Simulation summary

Task: estimate the evGW0@PBEsol result for BaLa2O4 (Cmcm).
Answer: calculated lowest direct bandgap 4.263 eV